Computed values

- trigonal C3 Si3 Sn2 Ti2 (P3m1): DFT-PBE calculated E_g 0.0 eV